At the r²SCAN+rVV10 level, the etch step (*Si)(*SiF)2SiF + Cl(g) → (*Si)(*SiF)SiClF + *SiF• (Cl• breaking the Si-Si chain bond) on Si(110), with one F on each top Si atom (1.25 nm² cell) (remark: other bonds change too; the saddle covers only a later part of the step; the saddle may be that of another motion) shows a change in outward dipole moment per cell from the initial surface to the transition state of 0.18 e Å and a Hirshfeld atomic charge q(Cl) of the reacting atom at the TS of -0.02 e.